DFT results

crystal; system; functional; remark; result
amorphous In-Zn-O with In:Zn = 2:1; "O atom (bonded to 2 In and 2 Zn; to 3 In and 2 Zn without the defect; 2.98 Å from the defect) at an O vacancy (charge 0; the missing O was bonded to 3 In; nearest metals In at 1.7 Å, In at 2.3 Å, In at 2.5 Å, In at 3.0 Å and In at 3.2 Å)"; HSE06 on r²SCAN geometries; "such values missed their lab check; a learned potential made the glass; the structure isn't a minimum in HSE06"; quadrupole coupling C_Q of ¹⁷O 4.50 MHz
amorphous Ga-Zn oxide (Ga:Zn = 5:1); "O atom (bonded to 2 Ga and 1 Zn; 3.64 Å from the defect) at interstitial H (charge -1; as a hydroxyl; nearest metals Ga at 2.4 Å, Ga at 2.5 Å, Ga at 2.6 Å, Ga at 2.6 Å and Ga at 2.9 Å)"; DFT (r2SCAN); "such values missed their lab check; a learned potential made the glass; metals trap two of the electrons; includes a lasting rearrangement of the glass"; "quadrupole coupling C_Q of ¹⁷O 4.49 MHz; field-gradient asymmetry η 0.19"
amorphous In-Ga-Zn oxide (In:Ga:Zn = 3:2:1); "O atom (bonded to 1 In, 1 Ga and 1 Zn; 2.89 Å from the defect) at an O vacancy holding one H (charge -1; as H on metal; the missing O was bonded to 1 In, 2 Ga and 1 Zn; nearest metals Ga at 1.8 Å, Ga at 2.2 Å, In at 2.5 Å, Ga at 3.0 Å and Zn at 3.2 Å)"; DFT (r2SCAN); "such values missed their lab check; a learned potential made the glass; it may ionize in a larger cell; metals trap two of the electrons, and in HSE06 such forms are almost never as stable as charge +1; includes a lasting rearrangement of the glass"; "quadrupole coupling C_Q of ¹⁷O 4.93 MHz; field-gradient asymmetry η 0.46"
amorphous In-Ga-O with In:Ga = 2:1; "O atom (bonded to 2 In and 1 Ga; 2.60 Å from the defect) at interstitial H (charge -1; as H on metal; nearest metals In at 1.9 Å, In at 2.3 Å, Ga at 3.0 Å, Ga at 3.1 Å and In at 3.2 Å)"; LAK on r²SCAN geometries; "such values missed their lab check; a learned potential made the glass; usually not the lowest form at this charge"; quadrupole coupling C_Q of ¹⁷O 3.64 MHz
amorphous indium gallium zinc oxide with an atomic ratio of In:Ga:Zn = 2:1:3; "O atom (bonded to 1 In, 1 Ga and 2 Zn; 2.86 Å from the defect) at an O vacancy holding one H (charge -1; as H on metal; the missing O was bonded to 2 In, 1 Ga and 1 Zn; nearest metals In at 2.0 Å, In at 2.2 Å, Zn at 2.5 Å, Ga at 3.0 Å and Zn at 3.1 Å)"; LAK on r²SCAN geometries; "such values missed their lab check; a learned potential made the glass; metals trap two of the electrons, and in HSE06 such forms are almost never as stable as charge +1"; quadrupole coupling C_Q of ¹⁷O 3.22 MHz
amorphous indium gallium zinc oxide with an atomic ratio of In:Ga:Zn = 2:3:1; "O atom (bonded to 3 In and 1 Zn; 3.41 Å from the defect) at an O vacancy with one H 2.0 Å away (charge -1; as H on metal; the missing O was bonded to 1 In and 2 Ga; the metals nearest to the vacant site are In at 1.5 Å, Ga at 2.0 Å, Ga at 2.6 Å, Zn at 3.3 Å and Ga at 3.4 Å)"; LAK on r²SCAN geometries; "such values missed their lab check; a learned potential made the glass; it may ionize in a larger cell; metals trap two of the electrons, and in HSE06 such forms are almost never as stable as charge +1"; quadrupole coupling C_Q of ¹⁷O 2.12 MHz
amorphous In-Ga-O with In:Ga = 1:5; "O atom (bonded to 3 Ga; 3.18 Å from the defect) at an O vacancy (charge +2; the missing O was bonded to 3 Ga; nearest metals Ga at 1.6 Å, Ga at 2.4 Å, Ga at 3.1 Å, In at 3.3 Å and Ga at 3.6 Å)"; LAK on r²SCAN geometries; "such values missed their lab check; a learned potential made the glass; includes a lasting rearrangement of the glass"; quadrupole coupling C_Q of ¹⁷O 5.29 MHz
amorphous Ga-Zn-O with Ga:Zn = 2:1; "O atom (neighbours Ga at 1.84 Å (which has 4 O), Ga at 1.88 Å (4 O), Ga at 1.92 Å (5 O); 1.85 Å from the defect) at an O vacancy (charge +2; the missing O was bonded to 2 Ga and 1 Zn; nearest metals Ga at 1.9 Å, Ga at 2.2 Å, Zn at 2.5 Å, Ga at 3.4 Å and Ga at 3.5 Å)"; HSE06 on r²SCAN geometries; "such values missed their lab check; a learned potential made the glass"; "quadrupole coupling C_Q of ¹⁷O 5.64 MHz; field-gradient asymmetry η 0.46"
amorphous In-Ga oxide (In:Ga = 1:2); O atom (bonded to 1 In and 2 Ga at 1.85 to 2.22 Å), defect-free, quenched sample 3; DFT (r2SCAN); "such values missed their lab check; a learned potential made the glass"; "quadrupole coupling C_Q of ¹⁷O 4.47 MHz; field-gradient asymmetry η 0.41"
amorphous Ga-Zn oxide (Ga:Zn = 1:5); O atom (bonded to 4 Zn at 1.94 to 1.99 Å), defect-free, quenched sample 7; HSE06 on r²SCAN geometries; "such values missed their lab check; a learned potential made the glass"; quadrupole coupling C_Q of ¹⁷O 2.14 MHz
amorphous In-Zn oxide (In:Zn = 5:1); "O atom (neighbours Zn at 2.06 Å (which has 4 O), In at 2.17 Å (5 O), In at 2.22 Å (6 O), In at 2.33 Å (5 O); 2.49 Å from the defect) at an O vacancy (charge 0; the missing O was bonded to 3 In and 1 Zn; nearest metals In at 2.1 Å, Zn at 2.1 Å, In at 2.1 Å, In at 2.4 Å and In at 3.8 Å)"; DFT (r2SCAN); "such values missed their lab check; a learned potential made the glass; it may ionize in a larger cell"; "quadrupole coupling C_Q of ¹⁷O 4.25 MHz; field-gradient asymmetry η 0.19"
a-InGaZnO4; "O atom (bonded to 2 In, 1 Ga and 1 Zn; 3.26 Å from the defect) at an O vacancy with one H 2.2 Å away (charge -1; as H on metal; the missing O was bonded to 1 In, 1 Ga and 1 Zn; the metals nearest to the vacant site are In at 1.6 Å, Ga at 1.7 Å, Zn at 2.5 Å, Zn at 2.7 Å and Ga at 3.7 Å)"; HSE06 on r²SCAN geometries; "such values missed their lab check; a learned potential made the glass; metals trap two of the electrons, and in HSE06 such forms are almost never as stable as charge +1"; quadrupole coupling C_Q of ¹⁷O 3.85 MHz
amorphous In-Ga-Zn oxide (In:Ga:Zn = 1:4:1); "O atom (bonded to 1 In and 2 Ga; 2.26 Å from the defect) at an O vacancy with one H 3.1 Å away (charge -1; as H on metal; the missing O was bonded to 3 Ga; the metals nearest to the vacant site are Ga at 1.6 Å, Ga at 2.3 Å, Ga at 2.6 Å, Ga at 3.0 Å and Zn at 3.2 Å)"; DFT (r2SCAN); "such values missed their lab check; a learned potential made the glass; it may ionize in a larger cell; metals trap two of the electrons, and in HSE06 such forms are almost never as stable as charge +1; includes a lasting rearrangement of the glass"; "quadrupole coupling C_Q of ¹⁷O 5.06 MHz; field-gradient asymmetry η 0.53"
a-Ga2O3; "O atom (bonded to 3 Ga; 3.04 Å from the defect) at interstitial H (charge -1; as H on metal; nearest metals Ga at 1.5 Å, Ga at 2.4 Å, Ga at 3.1 Å, Ga at 3.2 Å and Ga at 3.3 Å)"; DFT (r2SCAN); "such values missed their lab check; a learned potential made the glass; usually not the lowest form at this charge"; "quadrupole coupling C_Q of ¹⁷O 5.59 MHz; field-gradient asymmetry η 0.88"
amorphous indium gallium zinc oxide with an atomic ratio of In:Ga:Zn = 5:1:6; "O atom (bonded to 3 In and 1 Zn; 3.39 Å from the defect) at an O vacancy holding one H (charge -1; as H on metal; the missing O was bonded to 1 In, 1 Ga and 2 Zn; nearest metals Ga at 1.5 Å, Zn at 1.9 Å, In at 2.0 Å, Zn at 2.7 Å and Zn at 2.8 Å)"; DFT (r2SCAN); "such values missed their lab check; a learned potential made the glass; it may ionize in a larger cell; metals trap two of the electrons, and in HSE06 such forms are almost never as stable as charge +1"; "quadrupole coupling C_Q of ¹⁷O 2.52 MHz; field-gradient asymmetry η 0.58"
amorphous Ga-Zn oxide (Ga:Zn = 1:1); O atom (bonded to 1 Ga and 2 Zn at 1.81 to 1.94 Å), defect-free, quenched sample 8; HSE06 on r²SCAN geometries; "such values missed their lab check; a learned potential made the glass; the sign means little, as η is near 1"; quadrupole coupling C_Q of ¹⁷O 3.84 MHz
amorphous In-Ga-O with In:Ga = 3:1; "O atom (bonded to 3 In and 1 Ga; 2.94 Å from the defect) at an O vacancy (charge 0; the missing O was bonded to 2 In and 1 Ga; nearest metals In at 1.6 Å, Ga at 1.6 Å, In at 2.3 Å, In at 3.2 Å and Ga at 3.5 Å)"; HSE06 on r²SCAN geometries; "such values missed their lab check; a learned potential made the glass"; quadrupole coupling C_Q of ¹⁷O 2.78 MHz
amorphous In-Zn-O with In:Zn = 1:1; "O atom (bonded to 2 In and 1 Zn; 2.58 Å from the defect) at interstitial H (charge -1; as a hydroxyl; nearest metals Zn at 2.6 Å, Zn at 2.6 Å, In at 2.7 Å, In at 2.7 Å and Zn at 3.0 Å)"; HSE06 on r²SCAN geometries; "such values missed their lab check; a learned potential made the glass; it may ionize in a larger cell; metals trap two of the electrons, and in HSE06 such forms are almost never as stable as charge +1; includes a lasting rearrangement of the glass"; quadrupole coupling C_Q of ¹⁷O -3.71 MHz
amorphous In-Zn-O with In:Zn = 1:5; O atom (bonded to 2 In and 2 Zn at 2.07 to 2.40 Å), pristine, quenched model 5; HSE06 on r²SCAN geometries; "such values missed their lab check; a learned potential made the glass"; quadrupole coupling C_Q of ¹⁷O 4.44 MHz
amorphous In-Ga oxide (In:Ga = 1:1); "O atom (bonded to 2 In and 1 Ga; 2.73 Å from the defect) at interstitial H (charge -1; as a hydroxyl; nearest metals Ga at 2.4 Å, In at 2.7 Å, In at 2.8 Å, Ga at 3.0 Å and Ga at 3.1 Å)"; LAK on r²SCAN geometries; "such values missed their lab check; a learned potential made the glass; it may ionize in a larger cell; metals trap two of the electrons, and in HSE06 such forms are almost never as stable as charge +1"; quadrupole coupling C_Q of ¹⁷O 5.12 MHz
amorphous In-Zn oxide (In:Zn = 1:2); "O atom (bonded to 3 In and 1 Zn; 3.20 Å from the defect) at an O vacancy (charge +2; the missing O was bonded to 1 In and 3 Zn; nearest metals Zn at 1.6 Å, Zn at 2.2 Å, Zn at 2.2 Å, In at 3.2 Å and In at 3.3 Å)"; LAK on r²SCAN geometries; "such values missed their lab check; a learned potential made the glass; includes a lasting rearrangement of the glass"; quadrupole coupling C_Q of ¹⁷O 2.51 MHz
amorphous In-Ga-Zn oxide (In:Ga:Zn = 1:2:1); "O atom (bonded to 2 In and 2 Zn; 3.44 Å from the defect) at an O vacancy with one H 3.5 Å away (charge -1; as H on metal; the missing O was bonded to 1 In and 2 Ga; the metals nearest to the vacant site are In at 1.5 Å, Ga at 1.7 Å, In at 2.6 Å, Ga at 2.9 Å and Ga at 3.2 Å)"; DFT (r2SCAN); "such values missed their lab check; a learned potential made the glass; metals trap two of the electrons, and in HSE06 such forms are almost never as stable as charge +1"; "quadrupole coupling C_Q of ¹⁷O -2.16 MHz; field-gradient asymmetry η 0.52"
amorphous In-Zn oxide (In:Zn = 1:3); "O atom (bonded to 1 In and 3 Zn; 3.64 Å from the defect) at interstitial H (charge -1; as a hydroxyl; nearest metals In at 2.6 Å, Zn at 2.7 Å, In at 2.7 Å, Zn at 2.9 Å and Zn at 2.9 Å)"; HSE06 on r²SCAN geometries; "such values missed their lab check; a learned potential made the glass; it may ionize in a larger cell; metals trap two of the electrons, and in HSE06 such forms are almost never as stable as charge +1; includes a lasting rearrangement of the glass"; quadrupole coupling C_Q of ¹⁷O -2.46 MHz
amorphous indium gallium zinc oxide with an atomic ratio of In:Ga:Zn = 1:3:6; "O atom (bonded to 1 Ga and 3 Zn; 2.75 Å from the defect) at interstitial H (charge +1; as a hydroxyl; nearest metals Zn at 2.4 Å, Zn at 2.4 Å, Zn at 2.5 Å, In at 2.8 Å and Ga at 2.8 Å)"; HSE06 on r²SCAN geometries; "such values missed their lab check; a learned potential made the glass; includes a lasting rearrangement of the glass"; quadrupole coupling C_Q of ¹⁷O -2.00 MHz